Calculated properties

Formula	Method	Remark	Result
junction between In0.25Ga0.75P0.375Sb0.625 and AlSb0.6875P0.3125, coherently strained to (110)-oriented AlSb0.6875P0.3125	HSE06 + SOC	-	E_c(AlSb0.6875P0.3125) - E_c(In0.25Ga0.75P0.375Sb0.625) 0.264 eV; theoretical E_g(In0.25Ga0.75P0.375Sb0.625) 0.796 eV
junction between Ge0.6875Si0.3125 and Si0.53125Ge0.34375Sn0.125, coherently strained to (001)-oriented Ge	HSE06 + SOC	the electron barrier from the first layer into the second missed its lab check	E_c(Si0.53125Ge0.34375Sn0.125) - E_c(Ge0.6875Si0.3125) 0.000 eV; E_v(Ge0.6875Si0.3125) - E_v(Si0.53125Ge0.34375Sn0.125) 0.080 eV; theoretical E_g(Si0.53125Ge0.34375Sn0.125) 0.850 eV